wurtzite AlN doped with 16.7% Sc on the cation sites, (0001)-oriented film at +1% biaxial strain, single Al40Sc8N48 special quasirandom structure | r2SCAN+rVV10 | crystal volume per cation-sublattice site 22.11 Å^3 | lattice constant ratio (c/a) 1.541 | mean internal coordinate u 0.3914 | mean in-plane stress (tensile positive) 3.7 GPa
reaction Ir(acac)(CO)2* + O* → Ir(CO)2* + CH3C(O)2CHC(CH3)O* on Ir(111), acac: acetylacetonate | RPBE//rev-vdW-DF2 (remark: this method puts whole depositions too far uphill) | reaction energy for separately adsorbed reactants and products 0.54 eV
a-InGaZnO (In:Ga:Zn = 2:2:1), In atom (bonded to 5 O at 2.05 to 2.31 Å), non-defective cell, melt-quench realization 5 | LAK on r2SCAN geometries (remark: such values missed their lab check, which had only other elements; a learned potential made the glass) | ¹¹⁵In nuclear quadrupole coupling constant (C_Q) -329 MHz
gaseous PHMe, name: hydrido(methyl)phosphorus | ωB97M-V//ωB97X-D3(BJ) | weight of P-centered 3p orbitals in the vertical-ionization hole orbital 93 % | weight of H-centered 1s orbitals in the vertical-ionization hole orbital 5 % | RMS radius of the orbital vacated by vertical ionization 1.5 angstrom
hydroxylated rutile SnO2(110), with 4.7 terminal OH and 4.7 bridging OH per nm², after adsorbing 1.6 HF per nm², reaction HF(g) → HF(surface, split or whole), 1.29 nm² cell | RPBE//r2SCAN+rVV10 (remark: not checked against measurements; sensitive to the slab's thickness) | mean energy of reaction for building up this coverage from zero -0.67 eV | mean differential reaction energy over the coverage step from 0.8 per nm² to this coverage -0.76 eV
tetragonal P42/nmc Hf0.5Zr0.5O2 with Dy substituting 6.25% of the cation sites and charge-compensating vacancies on 1.56% of the O sites, unstressed, disorder represented by a single Hf15Zr15Dy2O63 quasirandom cell | LDA (remark: not checked against measurements) | ⟨ε_∞⟩ 5.35
α-quartz silicon dioxide, H-C pair (H_i–C_O), most stable configuration of each charge state | DD-r2SCAN (remark: the supercell may bias an open shell's anisotropy; not checked against measurements) | strain derivative of the formation energy in charge state 0 under tensile biaxial strain in the (001) plane -47 meV/% | strain sensitivity of the defect formation energy under [100] uniaxial tensile stress, signed minimum over orientations (q = 0) -45 meV/% | highest slope of formation energy vs. tensile strain among defect orientations, uniaxial stress along [100], charge 0 -4 meV/%
a-InGaZnO (In:Ga:Zn = 1:2:1), O atom (bonded to 1 In, 1 Ga and 1 Zn; 2.21 Å from the defect) at an O vacancy (charge +2; the missing O was bonded to 1 In and 2 Ga; nearest metals Ga at 2.0 Å, In at 2.4 Å, Ga at 2.6 Å, Zn at 2.6 Å and In at 3.2 Å) | r²SCAN (remark: such values missed their lab check; a learned potential made the glass; includes a lasting rearrangement of the glass) | ¹⁷O NMR quadrupolar coupling parameter C_Q 6.13 MHz | asymmetry parameter of the nuclear quadrupole interaction 0.13
the gas-phase reaction GeCl2(NH2Me) → GeCl2 + MeNH2 | ωB97M-V//PBE0-D3(BJ) in PySCF (remark: not checked against measurements) | bond dissociation enthalpy at 298 K 105.2 kJ mol⁻¹
Y on Se's site in free-standing monolayer 2H-MoSe2 | HSE06 (remark: such sites, shapes and spins missed their lab check) | total magnetic moment (spin only) in charge state -1 0.0 Bohr magnetons | separation between the Y atom and its closest neighbour, Mo, for q = -1 2.89 angstrom | Bader net charge on yttrium in charge state -1 1.51 e
Si4O5N2/Si(001) interface, Si dangling bond (backed by three Si, a centre of the Pb family) near the interface, 0.9 Å into the Si from interface 1, total charge 0, reaction: Si-H → bare Si + H on a nearby anion | RPBE + transition-state theory with a kT/h prefactor (remark: one path at one site in one model; the same calculation in HSE06 missed its lab check) | log10 of the forward rate constant (s⁻¹) from the ZPE-corrected barrier at 125 °C -9.9 | log10 of the forward rate constant (s⁻¹) from the ZPE-corrected barrier at 400 °C -0.4 | log10(k_rev/s⁻¹) with zero-point energy correction at 125 °C 8.7 | log10(k_rev/s⁻¹) with zero-point energy correction at 400 °C 10.6
Ru(0001), with a quarter layer of O in hcp hollows (2×2), surface Ru atom (bonded to O and 9 Ru, and to 2 C of the adsorbate; 1.0 Å below the adsorbate-free surface's top heavy atom) beside intact adsorbed benzaldehyde, coverage 0.99 per nm² | RPBE ΔSCF on r2SCAN+rVV10 geometries (remark: its lab check passed, but had no case like this; a bond of the surface opens) | BE(Ru 3d5/2) relative to the Fermi edge with single-line experimental calibration 280.01 eV | Ru 3d5/2 CLS relative to the substrate component 0.02 eV
the gas-phase dissociative ionization e⁻ + Rh(EtCp) → Rh⁺ + EtCp + 2 e⁻ | B2GP-PLYP-D3(BJ)//ωB97X-D3(BJ) (remark: not checked against measurements; an atom's spin-orbit lowering may be too small) | thermochemical threshold E_th(0 K) 10.58 eV
dissociation of adsorbed EtCp into cyclo[C(CHCH3)CHCHCHCH]* and H* on the Rh(211) surface | RPBE//rev-vdW-DF2 | activation energy from the adsorbed reactant 0.50 eV
wurtzite GaN with B on 8.33% of the cation sites, (0001) film at +1% biaxial strain, one quasi-random Ga44B4N48 cell | r2SCAN+rVV10 | mean net Bader charge of Ga 1.66 e | mean net Bader charge of B 2.19 e | mean net Bader charge of N -1.70 e
bare Cu(111) versus amorphous HfO2 with 6.7 OH per nm², initial uptake of trimethylaluminium with no inhibitor, precursor at 10 Pa | transition-state theory on optB88-vdW//r2SCAN+rVV10 (no better than guessing on published processes) (remark: r2SCAN+rVV10 missed its lab check on sticking probabilities; first steps on ideal surfaces, not a film's selectivity; one patch of a glass that a learned potential made; the limits are for a further step that takes 1 s or no time; this approach missed its lab check on selectivity; uptake on Cu(111) may be too high) | lower limit of log10 of the uptake-rate ratio Cu(111)/HfO2 at 150 °C -8.7 | lower limit of log10 of the uptake-rate ratio Cu(111)/HfO2 at 250 °C -7.9 | lower limit of log10 of the uptake-rate ratio Cu(111)/HfO2 at 350 °C -7.4 | upper limit of log10(R_Cu(111)/R_HfO2) for uptake at 150 °C 0.0 | upper limit of log10(R_Cu(111)/R_HfO2) for uptake at 250 °C -0.2 | upper limit of log10(R_Cu(111)/R_HfO2) for uptake at 350 °C -0.5
amorphous In-Ga oxide (In:Ga = 2:1), In atom (neighbours O at 2.12, 2.13, 2.18, 2.22 and 2.28 Å; H at 1.95 Å; nearest metal Ga at 2.95 Å; 1.95 Å from the defect) at an O vacancy holding two H (charge 0; as two H on metals; the missing O was bonded to 4 In; nearest metals In at 2.1 Å, In at 2.2 Å, In at 2.6 Å, In at 2.6 Å and In at 3.5 Å) | LAK on r2SCAN geometries (remark: such values missed their lab check, which had only other elements; a learned potential made the glass) | ¹¹⁵In nuclear quadrupole coupling constant (C_Q) 216 MHz | asymmetry parameter of the nuclear quadrupole interaction 0.71
beta-LiSn, DFT-r2SCAN optimised crystal structure | LAK + Boltzmann transport with a constant mean free path (remark: the same calculation in r2SCAN missed its lab check) | 295 K Hall concentration (unsigned, from the mean Hall coefficient) 1.42 ×10²² cm⁻³ | Hall mobility per nanometre of carrier mean free path (T = 295 K) 2.24 cm² V⁻¹ s⁻¹
the second intermediate in the aqueous cleavage of the Si-O bond of Si(OSiH3)F2-OSiH3 (a cluster model of SiO2) by NH2OH (by its O), 3 further explicit waters, etchant at 1 mol/L, associative path; at this point: adduct | ωB97M-V/SMD//B3LYP-D4 | Wiberg bond index of the Si–O bond to the leaving group 0.55 | central Si atomic charge (IAO) 1.89 e | IAO partial charge of the leaving oxygen atom -1.01 e
TaHCl4_ads → TaCl4_ads + H_ads on aluminum-terminated Al3Ta(110) | harmonic transition-state theory on rev-vdW-DF2 (remark: this method missed its lab check on barriers; the program warned about an electronic state) | log10 of the reverse rate coefficient in s⁻¹ per surface site at 300 °C, for unit coverages of the reacting species 9.0
bare W(110), one impact of a neutral 35 eV Ar atom, incident along the normal, on a line that passes 0.87 Å from W at the top and 0.84 Å from W 2.1 Å below the top, slab at 0 K, depths below the host's highest atom, negative above it | r2SCAN molecular dynamics (remark: one trajectory, not a mean) | E_kin of the slab at 29 fs 6.01 eV | E_kin of the slab at 36.6 fs 9.97 eV | E_kin of the slab at 51.9 fs 9.01 eV | E_kin of the slab at 65.2 fs 7.15 eV | E_kin of the slab at 71.8 fs 7.35 eV | E_kin of the slab at 84.8 fs 6.17 eV
zinc blende gallium(III) arsenide, vacancy-C pair (V_As–C_As), charge state 0 | r²SCAN (remark: such values missed their lab check, which had only other elements; one k-point can split like atoms by about 0.3 eV) | Ga 2p binding energy shift relative to defect-free bulk in the initial-state approximation (single atom 1.6 Å from the defect centre) 0.41 eV | Ga 2p binding energy shift relative to defect-free bulk in the initial-state approximation (single atom 2.8 Å from the defect centre) -0.10 eV | Ga 2p binding energy shift relative to defect-free bulk in the initial-state approximation (single atom 2.9 Å from the defect centre) 0.01 eV | Ga 2p binding energy shift relative to defect-free bulk in the initial-state approximation (single atom 3.0 Å from the defect centre) 0.41 eV | Ga 2p binding energy shift relative to defect-free bulk in the initial-state approximation (single atom 3.5 Å from the defect centre) 0.63 eV | initial-state Ga 2p ΔBE referenced to the defect-free host (1 atom, distance to defect center 3.9 Å, algebraic minimum over 2 nonequivalent sites at that distance) -0.06 eV
CuAl (C2/m, monoclinic), substitutional Mg impurity at the Al site, Al site, Wyckoff position 4i, nearest neighbor Cu at 2.43 Å, β = 125° | PBEsol + defect scattering theory (remark: not checked against measurements) | orientationally averaged specific residual resistivity (dilute limit) 1.90 μΩ cm per at.%
P2O5-SiO2 glass with an atomic ratio Si:P of 8:1 (model composition Si32P4O74), reaction P=O + HF → P(F)-OH of one molecule with one P=O bond, single site picked for low TS energy, d(P=O) = 1.45 Å, attacked P coordination 4 O, double-bond O coordination 1 P | transition-state theory on r2SCAN+rVV10 (remark: not checked against measurements; the glass is a bond-switching model; other bonds change too; may be several orders of magnitude too high; the highest of 2 saddles; rough, as the saddle's unstable mode wasn't resolved; no tunnelling or back reaction) | log₁₀ of the elementary-step rate constant in s⁻¹ once the molecule has reached the bond, at 25 °C 1.2 | lg r at 25 °C (reaction frequency r per bond in s⁻¹, gas uptake equilibrated at 1 bar) 1.2